Hf<sub>2</sub>TiC<sub>3</sub> [No. 139] was studied in PET-OMAD-S (machine-learned potential), where its bulk elastic modulus equals 231 GPa. Cs<sub>3</sub>TaO<sub>2</sub>S<sub>2</sub> [No. 44] (at 0.5 GPa) was studied in HSE, where its theoretical smallest direct gap equals 4.205 eV. Within PET-OMat-S (machine-learned potential), Sr<sub>2</sub>FeO<sub>2</sub>F<sub>2</sub> [No. 139] (-3.6% uniaxial strain along [110]) (remark: without LO-TO splitting) is found to have a highest phonon wavenumber at q = 0 (without LO–TO splitting) of 540 cm-1. In<sub>3</sub>NAs<sub>2</sub> [No. 156] (-1% biaxial strain in the (10-10) plane) was studied in DFT-LDA, where its D(E) averaged from about 0.2 eV below to about 0.2 eV above E<sub>F</sub> equals 0.125 states/eV per atom, its energy relative to the unstrained structure equals 1.649 meV/atom and its average in-plane normal stress (+ tensile, − compressive) equals -1.162 GPa. Sn2As2Te5 [P-3m1] (-1% biaxial strain in the (0001) plane) was studied in DFT-LDA (remark: doubtful), where its frequency of the lowest Γ-point optical mode (negative values denote imaginary frequencies) equals 31.14 cm-1. Within PET-MAD-S 1.6 (machine-learned potential), SrAlGaGe<sub>2</sub> [No. 119] (remark: doubtful: it relaxed to a cell whose proportions differ from the given one's by over 8%; without LO-TO splitting) is found to have a highest phonon wavenumber at q = 0 (without LO–TO splitting) of 280 cm-1. Within HSE12s, AlNbO<sub>4</sub> [No. 109] is found to have an elastic-constant Debye temperature T<sub>D</sub> of 778.9 K. Within r²SCAN, HfZr<sub>2</sub>VN<sub>4</sub> [No. 10] is found to have a D(E) averaged from about 0.2 eV below to about 0.2 eV above E<sub>F</sub> of 0.215 states/eV per atom, a spin polarization around the Fermi energy of -28.64 % and a maximum local spin moment of 1.874 μB.